crystal & symmetry & functional & remark & result \\
\hline
Cs2MgPbSe4 & I-42m & PET-OMAD-S (machine-learned potential) & - & elastic constant C44 9.36 GPa; Poisson's ratio (Hill average) 0.258; longitudinal speed of sound in a polycrystal 2.568 km/s; transverse speed of sound in a polycrystal 1.466 km/s; elastic Debye temperature 152.2 K \\
NbRuSi & I4mm & PET-OMat-S (machine-learned potential) & - & elastic constant C44 66.71 GPa; Poisson's ratio (Hill average) 0.327; longitudinal speed of sound in a polycrystal 6.091 km/s; transverse speed of sound in a polycrystal 3.090 km/s; elastic Debye temperature 421.4 K \\
Cs₂MoOF₅ & I4mm & DFT (PBEsol) & - & elastic constant C44 5.26 GPa; largest spin moment on one atom 0.505 μB; Poisson's ratio (Hill average) 0.333; longitudinal speed of sound in a polycrystal 2.292 km/s; transverse speed of sound in a polycrystal 1.148 km/s; elastic Debye temperature 139.3 K \\
TaCuCo₄ & F4̄3m & DFT (PBEsol) & - & elastic constant C44 110.6 GPa; largest spin moment on one atom 0.772 μB; Poisson's ratio (Hill average) 0.314; longitudinal speed of sound in a polycrystal 5.748 km/s; transverse speed of sound in a polycrystal 2.993 km/s; elastic Debye temperature 441.4 K \\
Pt₄Pd₆LiAu & I4/mmm & MACE-MPA-0 (machine-learned potential) & - & elastic constant C44 70.95 GPa; Poisson's ratio (Hill average) 0.348; longitudinal speed of sound in a polycrystal 4.000 km/s; transverse speed of sound in a polycrystal 1.929 km/s; elastic Debye temperature 259.0 K \\
Na₂YInI₆ & R3 & DFT (PBEsol) & - & elastic constant C44 6.56 GPa; Poisson's ratio (Hill average) 0.353; longitudinal speed of sound in a polycrystal 2.189 km/s; transverse speed of sound in a polycrystal 1.043 km/s; elastic Debye temperature 102.3 K \\
MgLu₂Zn & P4/mmm & MACE-MPA-0 (machine-learned potential) & - & elastic constant C44 42.42 GPa; Poisson's ratio (Hill average) 0.272; longitudinal speed of sound in a polycrystal 3.292 km/s; transverse speed of sound in a polycrystal 1.843 km/s; elastic Debye temperature 212.7 K \\
Rh₂CdIn & P4/mmm & PET-OMat-S (machine-learned potential) & - & elastic constant C44 81.38 GPa; Poisson's ratio (Hill average) 0.304; longitudinal speed of sound in a polycrystal 4.582 km/s; transverse speed of sound in a polycrystal 2.429 km/s; elastic Debye temperature 315.1 K \\
ZrAuSn₂ & P4/mmm & DFT (PBEsol) & - & elastic constant C44 38.76 GPa \\
TiGaSb & P4/nmm & PET-OMat-S (machine-learned potential) & - & elastic constant C44 40.87 GPa; Poisson's ratio (Hill average) 0.298; longitudinal speed of sound in a polycrystal 4.513 km/s; transverse speed of sound in a polycrystal 2.420 km/s; elastic Debye temperature 299.2 K \\
BeCdSn2Bi4 & I-4 & PET-OMAD-S (machine-learned potential) & - & elastic constant C44 19.28 GPa; Poisson's ratio (Hill average) 0.341; longitudinal speed of sound in a polycrystal 2.801 km/s; transverse speed of sound in a polycrystal 1.376 km/s; elastic Debye temperature 142.6 K \\
Ba2MgS2Br2 & I4/mmm & PET-OMat-S (machine-learned potential) & - & elastic constant C44 10.99 GPa; Poisson's ratio (Hill average) 0.286; longitudinal speed of sound in a polycrystal 3.746 km/s; transverse speed of sound in a polycrystal 2.051 km/s; elastic Debye temperature 219.0 K \\
CaLiLuIn & F4̄3m & BEEF-vdW & - & elastic constant C44 36.80 GPa; Poisson's ratio (Hill average) 0.218; longitudinal speed of sound in a polycrystal 3.681 km/s; transverse speed of sound in a polycrystal 2.210 km/s; elastic Debye temperature 243.7 K \\
Hf2ZrCN2 & I4/mmm & PET-OMAD-S (machine-learned potential) & - & elastic constant C44 129.2 GPa; Poisson's ratio (Hill average) 0.230; longitudinal speed of sound in a polycrystal 6.325 km/s; transverse speed of sound in a polycrystal 3.744 km/s; elastic Debye temperature 542.4 K \\
MoVCu₂Ge₄ & P4mm & PET-OMAD-S (machine-learned potential) & - & elastic constant C44 80.00 GPa; Poisson's ratio (Hill average) 0.296; longitudinal speed of sound in a polycrystal 5.397 km/s; transverse speed of sound in a polycrystal 2.905 km/s; elastic Debye temperature 400.8 K \\
KYPo2 & P63/mmc & PET-MAD-S 1.6 (machine-learned potential) & - & elastic constant C44 17.68 GPa; Poisson's ratio (Hill average) 0.266; longitudinal speed of sound in a polycrystal 2.961 km/s; transverse speed of sound in a polycrystal 1.671 km/s; elastic Debye temperature 165.2 K \\
Zn₅In₂S₈ & I4̄m2 & PET-OMat-S (machine-learned potential) & - & elastic constant C44 36.17 GPa; Poisson's ratio (Hill average) 0.283; longitudinal speed of sound in a polycrystal 4.615 km/s; transverse speed of sound in a polycrystal 2.538 km/s; elastic Debye temperature 299.3 K \\
ScZrSnC & P6₃mc & MACE-MPA-0 (machine-learned potential) & - & elastic constant C44 76.50 GPa; Poisson's ratio (Hill average) 0.238; longitudinal speed of sound in a polycrystal 5.990 km/s; transverse speed of sound in a polycrystal 3.511 km/s; elastic Debye temperature 442.2 K \\
NaAgS & P6₃/mmc & PET-OMAD-S (machine-learned potential) & - & elastic constant C44 12.66 GPa; Poisson's ratio (Hill average) 0.337; longitudinal speed of sound in a polycrystal 3.606 km/s; transverse speed of sound in a polycrystal 1.788 km/s; elastic Debye temperature 220.1 K \\
CaSnSeO6 & P312 & SevenNet-l3i5 (machine-learned potential) & - & elastic constant C44 35.55 GPa; Poisson's ratio (Hill average) 0.302; longitudinal speed of sound in a polycrystal 5.839 km/s; transverse speed of sound in a polycrystal 3.109 km/s; elastic Debye temperature 437.1 K \\
IrNiCuAl & F4̄3m & HISS & - & elastic constant C44 128.5 GPa; Poisson's ratio (Hill average) 0.337 \\
YRuIrSi₂ & I4̄m2 & PET-OMat-S (machine-learned potential) & - & elastic constant C44 86.36 GPa; Poisson's ratio (Hill average) 0.259; longitudinal speed of sound in a polycrystal 5.747 km/s; transverse speed of sound in a polycrystal 3.278 km/s; elastic Debye temperature 424.7 K \\
TiNiCuAl & F-43m & HSE12s & - & elastic constant C44 107.6 GPa; Poisson's ratio (Hill average) 0.303; longitudinal speed of sound in a polycrystal 6.370 km/s; transverse speed of sound in a polycrystal 3.388 km/s; elastic Debye temperature 480.4 K \\
NbRuAs & F4̄3m & DFT (r2SCAN) & - & elastic constant C44 84.28 GPa; Poisson's ratio (Hill average) 0.335; longitudinal speed of sound in a polycrystal 5.893 km/s; transverse speed of sound in a polycrystal 2.936 km/s; elastic Debye temperature 378.2 K \\
Al₇NAs₆ & R3 & PET-OMat-S (machine-learned potential) & - & elastic constant C44 38.52 GPa; Poisson's ratio (Hill average) 0.261; Vickers hardness (empirical estimate) 6.562 GPa; longitudinal speed of sound in a polycrystal 6.037 km/s; transverse speed of sound in a polycrystal 3.432 km/s; elastic Debye temperature 411.9 K \\
Mg3Zn5S7Se & P3m1 & PET-MAD-S 1.6 (machine-learned potential) & - & elastic constant C44 22.08 GPa; Poisson's ratio (Hill average) 0.320; longitudinal speed of sound in a polycrystal 5.436 km/s; transverse speed of sound in a polycrystal 2.797 km/s; elastic Debye temperature 337.4 K \\
Sr2PdH4 & I4/mmm & MACE-MPA-0 (machine-learned potential) & - & elastic constant C44 13.90 GPa; Poisson's ratio (Hill average) 0.282; longitudinal speed of sound in a polycrystal 3.809 km/s; transverse speed of sound in a polycrystal 2.099 km/s; elastic Debye temperature 280.8 K \\
Y₂SnN₂ & I4/mmm & MACE-MPA-0 (machine-learned potential) & doubtful: it relaxed to a cell whose proportions differ from the given one's by over 8% & elastic constant C44 3.69 GPa; Poisson's ratio (Hill average) 0.320; longitudinal speed of sound in a polycrystal 4.065 km/s; transverse speed of sound in a polycrystal 2.091 km/s; elastic Debye temperature 263.9 K \\
NaGaIn₂I₆ & R3̄ & PET-MAD-S 1.6 (machine-learned potential) & - & elastic constant C44 3.85 GPa; Poisson's ratio (Hill average) 0.391; longitudinal speed of sound in a polycrystal 1.917 km/s; transverse speed of sound in a polycrystal 0.810 km/s; elastic Debye temperature 80.33 K \\
CaAuN & P4₂/mmc & PET-MAD-S 1.6 (machine-learned potential) & - & elastic constant C44 28.94 GPa; Poisson's ratio (Hill average) 0.290; longitudinal speed of sound in a polycrystal 4.387 km/s; transverse speed of sound in a polycrystal 2.385 km/s; elastic Debye temperature 304.6 K \\
Li₃TaS₄ & P4̄3m & DFT (PBEsol) & - & elastic constant C44 3.44 GPa; Poisson's ratio (Hill average) 0.261; longitudinal speed of sound in a polycrystal 2.842 km/s; transverse speed of sound in a polycrystal 1.617 km/s; elastic Debye temperature 177.8 K \\
Ta2CuAl & I4/mmm & PET-OMAD-S (machine-learned potential) & - & elastic constant C44 120.2 GPa; Poisson's ratio (Hill average) 0.311 \\